DFT results

| crystal | case | method | remark | harmonic free energy of adsorption at 10 Pa (200 °C) [eV] | harmonic free energy of adsorption at 10 Pa (300 °C) [eV] | harmonic free energy of adsorption at 10 Pa (400 °C) [eV] |
|---|---|---|---|---|---|---|
| AlF on Al/Rh-terminated RhAl(110) | - | rev-vdW-DF2 | this method missed its lab check on binding energies | -1.72 | -1.49 | -1.26 |
| iPr-dad adsorbed on Al/Ni-terminated NiAl(110) | iPr-dad: 1,4-diisopropyl-1,4-diazabutadiene | r²SCAN+rVV10//rev-vdW-DF2 | the same calculation in rev-vdW-DF2 missed its lab check on binding energies | -0.91 | -0.59 | -0.29 |
| IrF3(ads) on Ir(211) | - | r²SCAN+rVV10//rev-vdW-DF2 | the same calculation in rev-vdW-DF2 missed its lab check on binding energies; some starts fell apart, so it may be short-lived | -3.45 | -3.17 | -2.88 |
| SiI3CH2CHCH2 surface species on NiSi(010) with Ni and Si in the outermost layer (axis lengths b < a < c) | - | optB88-vdW//rev-vdW-DF2 | the same calculation in rev-vdW-DF2 missed its lab check on binding energies | -0.72 | -0.39 | -0.06 |
| H2O(ads) on IrSi(011) (b < a < c setting) with outermost Si layer | - | RPBE//rev-vdW-DF2 | the same calculation in rev-vdW-DF2 missed its lab check on binding energies | 0.79 | 1.01 | 1.23 |
| CH3CH(CH3)CH(CH3)CH3 on CsCl-structured RuSi(110), mixed Ru/Si termination | - | rev-vdW-DF2 | this method missed its lab check on binding energies | 0.60 | 0.84 | 1.09 |
| CH3CH2CH3 adsorbed on Al/Sc-terminated Al3Sc(111) | - | optB88-vdW//rev-vdW-DF2 | the same calculation in rev-vdW-DF2 missed its lab check on binding energies | 0.65 | 0.86 | 1.08 |
| BH2N(CH3)2(ads) on W(110) | - | r²SCAN+rVV10//rev-vdW-DF2 | the same calculation in rev-vdW-DF2 missed its lab check on binding energies | -1.78 | -1.49 | -1.21 |
| Al(N(CH3)2)2Br on Al-terminated γ-TiAl(110) | - | optB88-vdW//rev-vdW-DF2 | the same calculation in rev-vdW-DF2 missed its lab check on binding energies | -1.31 | -0.99 | -0.67 |
| AlH2(N(CH3)2)* on Mo(110) | - | r²SCAN+rVV10//rev-vdW-DF2 | the same calculation in rev-vdW-DF2 missed its lab check on binding energies | -2.20 | -1.92 | -1.64 |
| Al(C2H5)2Cl on Al/Ir-terminated IrAl(110) | - | rev-vdW-DF2 | this method missed its lab check on binding energies | -0.62 | -0.32 | -0.03 |
| Si2Cl6 adsorbed on Si-terminated C49-TiSi2(021) (axes a < c < b) | - | optB88-vdW//rev-vdW-DF2 | the same calculation in rev-vdW-DF2 missed its lab check on binding energies | 0.68 | 0.94 | 1.19 |
| Co(acac)2 adsorbed on Co/Si-terminated CoSi(100) | acac: acetylacetonate | optB88-vdW//rev-vdW-DF2 | the same calculation in rev-vdW-DF2 missed its lab check on binding energies | -1.49 | -1.17 | -0.86 |
| AlH2I adsorbate on the aluminum-terminated (001) face of θ-CuAl2 | - | RPBE//rev-vdW-DF2 | the same calculation in rev-vdW-DF2 missed its lab check on binding energies | 0.02 | 0.29 | 0.55 |
| Al(CH3)Cl2(ads) on Rh(211) | - | r²SCAN+rVV10//rev-vdW-DF2 | the same calculation in rev-vdW-DF2 missed its lab check on binding energies; some starts fell apart, so it may be short-lived; the slab's lower magnetic state isn't used | -1.95 | -1.68 | -1.41 |
| C2H6 adsorbed on Mo/N-terminated β-Mo2N(001) | - | rev-vdW-DF2 | this method missed its lab check on binding energies | 0.69 | 0.90 | 1.10 |
| SiCl4 adsorbed on Si-terminated NbSi2(10-12) | - | r²SCAN+rVV10//rev-vdW-DF2 | the same calculation in rev-vdW-DF2 missed its lab check on binding energies | 0.76 | 0.99 | 1.22 |
| H2 adsorbed on δ-Ni2Si(100) (b < a < c setting) with Ni termination | - | rev-vdW-DF2 | this method missed its lab check on binding energies | 0.40 | 0.59 | 0.79 |
| AlH2I on the Al-terminated (110) surface of Al3Ti | - | optB88-vdW//rev-vdW-DF2 | the same calculation in rev-vdW-DF2 missed its lab check on binding energies | -0.65 | -0.38 | -0.11 |
| SiF4 adsorbed on Si-terminated Mo3Si(110) | - | rev-vdW-DF2 | this method missed its lab check on binding energies | 0.86 | 1.07 | 1.27 |
| Al(C2H5)2I on the Al-terminated (110) surface of Al3Ta | - | rev-vdW-DF2 | this method missed its lab check on binding energies; some starts fell apart, so it may be short-lived | -0.35 | -0.06 | 0.23 |
| SiCl2 adsorbed on the ScSi (010) face terminated by scandium and silicon (c axis shortest, b axis longest) | - | rev-vdW-DF2 | this method missed its lab check on binding energies | -1.96 | -1.71 | -1.47 |
| atomic F adsorbed on Si-terminated ZrSi2(021) (axes c < a < b) | - | optB88-vdW//rev-vdW-DF2 | the same calculation in rev-vdW-DF2 missed its lab check on binding energies | -4.31 | -4.10 | -3.89 |
| AlH3 on the Al-terminated (100) surface of RuAl | - | RPBE//rev-vdW-DF2 | the same calculation in rev-vdW-DF2 missed its lab check on binding energies | -0.74 | -0.49 | -0.24 |
| SiH(CH3)3(ads) on Ni(111) | - | r²SCAN+rVV10//rev-vdW-DF2 | the same calculation in rev-vdW-DF2 missed its lab check on binding energies | 0.59 | 0.81 | 1.02 |
| H2 surface species on tetragonal MoSi2(110) with Mo and Si in the outermost layer | - | r²SCAN+rVV10//rev-vdW-DF2 | the same calculation in rev-vdW-DF2 missed its lab check on binding energies | 0.28 | 0.47 | 0.67 |
| WOCl on tetragonal WSi2(112) with Si termination | - | optB88-vdW//rev-vdW-DF2 | the same calculation in rev-vdW-DF2 missed its lab check on binding energies | -4.48 | -4.19 | -3.89 |
| CH3N(CH3)CHCHN(CH3)CH3(ads) on Co(0001) | - | optB88-vdW//rev-vdW-DF2 | the same calculation in rev-vdW-DF2 missed its lab check on binding energies | -0.41 | -0.09 | 0.22 |
| TiI3 on Si/Ti-terminated Ti5Si3(0001) | - | optB88-vdW//rev-vdW-DF2 | the same calculation in rev-vdW-DF2 missed its lab check on binding energies | -3.39 | -3.10 | -2.82 |
| CH3NHCCH on Al/Co-terminated CoAl(110) | - | RPBE//rev-vdW-DF2 | the same calculation in rev-vdW-DF2 missed its lab check on binding energies | -0.93 | -0.65 | -0.38 |
| SiCl2F2 adsorbed on Si-terminated TaSi2(10-12) | - | rev-vdW-DF2 | this method missed its lab check on binding energies | 0.87 | 1.11 | 1.34 |
| CHICO adsorbed on Ru(0001) | - | r²SCAN+rVV10//rev-vdW-DF2 | the same calculation in rev-vdW-DF2 missed its lab check on binding energies; some starts fell apart, so it may be short-lived | -2.27 | -1.97 | -1.68 |